Within PBEsol, Ag3PS2Te2 (Pc) (remark: doubtful: the cell and its end members may not have kept one structure) is found to have an energy of mixing from Ag3PS4 and Ag3PTe4 in the Pmn21 structure of 21.44 meV/atom.

Ag6P2Te7S (Pm) was studied in r2SCAN, where its energy of mixing from Ag3PS4 and Ag3PTe4 in the Pmn21 structure equals 9.185 meV/atom.